First-principles data

formula  system  functional  remark  transition level above valence band of 4H-SiC (+1/0) [eV]  transition level below conduction band of 4H-SiC (+1/0) [eV]  transition level above valence band of amorphous SiO2 (+1/0) [eV]  transition level below conduction band of amorphous SiO2 (+1/0) [eV]
interstitial H near the interface of nitrided SiO2 on 4H-SiC(11-20)  5.3 Å into the 4H-SiC from interface 2, bonded to 1 C + 1 Si at charge +1, bonded to 4 Si at charge -1  HSE06  one site in one model; a metastable level; this method missed its lab check  2.42  0.71  5.02  2.45